We ran HSE06 on r²SCAN geometries on a Ga atom (bonded to 5 O at 1.84 to 2.15 Å) (the higher in coupling of 2 such) in amorphous phase of InGaZnO4 (270 K/ps quench) (no defects, quench #3) (remark: such values missed their lab check; a learned potential made the glass; the sign means little, as η is near 1) and found that its quadrupole coupling C_Q of ⁷¹Ga is -9.7 MHz.